First-principles data

Task: estimate the DFT-r2SCAN result for the (0001) surface of Fe3Si in P63/mmc (4.1 Å film) (remark: doubtful).
Answer: WF 4.73 eV

Task: estimate the PET-OMAD-S (machine-learned potential) result for Ca₄GeTe₅ in I4.
Answer: Voigt–Reuss–Hill shear modulus 25.08 GPa, VRH Young's modulus 61.48 GPa, elastic tensor component C11 87.93 GPa, elastic tensor component C12 17.98 GPa, elastic tensor component C13 9.00 GPa and elastic tensor component C33 88.69 GPa

Task: estimate the r2SCAN+D3(BJ) result for In₂GaTeSe₂ in P3m1.
Answer: a-axis lattice constant 4.037 Å and c lattice constant 25.32 Å

Task: estimate the DFT-r2SCAN result for chromium incorporated on the iron sublattice in Ba₃Fe₂SnO₉ in P4/mmm (substituted fraction x = 1/4) (remark: doubtful: the run may have ended in a false, metastable or unconverged electronic or spin state).
Answer: a-axis lattice constant 4.031 Å, c lattice constant 11.96 Å, average distance from the dopant site to its 6 nearest neighbors 1.934 Å and change in cell volume per atom 0.489 %

Q: What does PBEsol+DMFT give for Ti₂Ir₂Co₂ZnIn in P4̄m2?
A: The max. long-lived d moment (PM state) is 0.478 Bohr magnetons and the max. instantaneous d moment is 1.562 Bohr magnetons.

Q: What does vdW-DF2 give for aluminum incorporated on the indium sublattice in Hf₂Nb₂In in I4/mmm (substituted fraction x = 1/5)?
A: The average DOS within approximately ±0.4 eV of the Fermi level is 0.912 states/eV per atom.

Q: What does DFT-HSE06 give for ordered InP₀.₅As₀.₅ in Pmn2₁?
A: The formation energy per atom is -0.34 eV per atom.

Task: estimate the vdW-DF3-opt2 result for a (0 1 0) slab of ordered Zr₀.₅Ti₀.₅Si₀.₅Ge₀.₅ in Pm (film thickness 12.9 Å) (remark: doubtful: it includes the strain energy of another functional's geometry).
Answer: surface formation energy 1.88 J/m²

Q: What does DFT-HSE06 give for Rh₃Cu₃S₈ in R3̄m?
A: The average DOS within approximately ±0.4 eV of the Fermi level is 0.479 states/eV per atom.

Task: estimate the DFT-PBEsol result for hafnium incorporated on the niobium sublattice in wolframite-type ScNbO₄ in P2/c (substituted fraction x = 1/4).
Answer: total magnetic moment per cell 1 Bohr magnetons and largest on-site spin moment 0.114 Bohr magnetons

Task: estimate the MACE-MPA-0 (machine-learned potential) result for aluminum incorporated on the silicon sublattice (site 3 of 4) in ordered Sn₀.₅Ge₀.₅Si₂N₄ in Pm (substituted fraction x = 1/8).
Answer: substitutional energy 0.87 eV

Q: What does DFT-r2SCAN give for Zn5Hg3Se4Te4 in Cm?
A: The mass per unit volume is 6.495 g cm⁻³, the mean nearest-neighbour distance is 2.558 Å, the a-axis lattice constant is 14.88 Å, the unit-cell parameter b is 8.548 Å, the c lattice constant is 7.056 Å and the lattice parameter β (conventional cell) is 90.08 deg.